DFT results

Within HSE06 (relaxed in HSE06), a single F-for-O substitution in an amorphous oxide with cation composition In:Ga:Zn = 1:1:4 (O site originally coordinated by Ga (1.82 Å) and two Zn (1.90 and 1.94 Å)) (remark: a learned potential made the glass; not checked against measurements; one site in one model) is found to have a reaction energy for filling the oxygen vacancy with ½F₂ (charge state 0 → +1, Fermi level at the CBM, negative if favorable) of -3.99 eV and a reaction energy for filling the oxygen vacancy with ½F₂ (charge state +2 → +1, Fermi level at the CBM, negative if favorable) of -4.70 eV.
Within DD-PBE0, N on O's site in amorphous InGaZnO4 (cooled at 270 K/ps) (at an O site originally bonded to Ga at 1.82 Å, In at 2.14 Å, In at 2.32 Å) (remark: a learned potential made the glass; not checked against measurements, and a related check on crystals missed; one site in one model) is found to have a reaction energy for filling the oxygen vacancy with ½N₂ (charge state 0 → -1, Fermi level at the CBM, negative if favorable) of 0.03 eV and a reaction energy for filling the oxygen vacancy with ½N₂ (charge state +2 → -1, Fermi level at the CBM, negative if favorable) of -0.68 eV.
Within DD-PBE0, F on O's site in amorphous In-Ga oxide (In:Ga = 2:1) (at an O site originally bonded to Ga at 1.87 Å, Ga at 1.89 Å, In at 2.41 Å, In at 2.47 Å) (remark: a learned potential made the glass; not checked against measurements; one site in one model) is found to have a reaction energy for filling the oxygen vacancy with ½F₂ (charge state 0 → +1, Fermi level at the CBM, negative if favorable) of -4.07 eV and a reaction energy for filling the oxygen vacancy with ½F₂ (charge state +2 → +1, Fermi level at the CBM, negative if favorable) of -4.15 eV.
a single N-for-O substitution in an amorphous oxide with cation composition In:Ga:Zn = 5:1:6 (O position, pre-defect bond distances (Å): 2.02 (Zn), 2.14 (In), 2.24 (Zn), 2.36 (In)) was studied in HSE06 (relaxed in HSE06) (remark: a learned potential made the glass; not checked against measurements, and a related check on crystals missed; one site in one model), where its reaction energy for filling the oxygen vacancy with ½N₂ (charge state 0 → -1, Fermi level at the CBM, negative if favorable) equals 1.29 eV and its reaction energy for filling the oxygen vacancy with ½N₂ (charge state +2 → -1, Fermi level at the CBM, negative if favorable) equals 1.44 eV.
F on O's site in amorphous In-Ga oxide (In:Ga = 1:2) (mean over 4 sites with 2 In + 1 Ga around the replaced O) was studied in hybrid DFT (HSE06) (remark: a learned potential made the glass; not checked against measurements), where its reaction energy for filling the oxygen vacancy with ½F₂ (charge state 0 → +1, Fermi level at the CBM, negative if favorable) equals -3.83 eV and its reaction energy for filling the oxygen vacancy with ½F₂ (charge state +2 → +1, Fermi level at the CBM, negative if favorable) equals -4.84 eV.
F on O's site in amorphous In-Ga-Zn oxide (In:Ga:Zn = 2:1:1) (at an O site originally bonded to Ga at 1.86 Å, Ga at 1.90 Å, In at 2.05 Å) was studied in HISS (remark: a learned potential made the glass; not checked against measurements; one site in one model), where its reaction energy for filling the oxygen vacancy with ½F₂ (charge state 0 → +1, Fermi level at the CBM, negative if favorable) equals -4.28 eV and its reaction energy for filling the oxygen vacancy with ½F₂ (charge state +2 → +1, Fermi level at the CBM, negative if favorable) equals -5.02 eV.
Within DD-PBE0, nitrogen incorporated in place of oxygen in an amorphous In-Zn-O network (In-to-Zn ratio of 1 to 2) (O site originally coordinated by Zn (1.88 Å) and two In (2.03 and 2.05 Å)) (remark: a learned potential made the glass; not checked against measurements, and a related check on crystals missed; one site in one model) is found to have a reaction energy for filling the oxygen vacancy with ½N₂ (charge state 0 → -1, Fermi level at the CBM, negative if favorable) of 0.76 eV and a reaction energy for filling the oxygen vacancy with ½N₂ (charge state +2 → -1, Fermi level at the CBM, negative if favorable) of -0.90 eV.
Within DD-PBE0, one N atom replacing one O atom in a-In₂O₃ (4-fold O site, pre-defect In–O distances 2.17/2.18/2.29/2.37 Å) (remark: a learned potential made the glass; not checked against measurements, and a related check on crystals missed; one site in one model) is found to have a reaction energy for filling the oxygen vacancy with ½N₂ (charge state +2 → -1, Fermi level at the CBM, negative if favorable) of 2.78 eV.